Simulation summary

- Al₅As₂Sb₃ (No. 166), under biaxial strain of -3% in the (112̄0) plane: optB86b-vdW density of states within about 0.2 eV of the Fermi level 0.426 states/eV per atom, mean in-plane stress, positive in tension -3.554 GPa
- MgNiO₂ (No. 141): MACE-MPA-0 (machine-learned potential) (remark: not the ground state) shear modulus (Hill average) 96.26 GPa, Young's modulus (Hill average) 239.7 GPa, elastic constant C11 259.4 GPa, elastic constant C12 97.84 GPa, elastic constant C13 103.5 GPa, elastic constant C33 282.7 GPa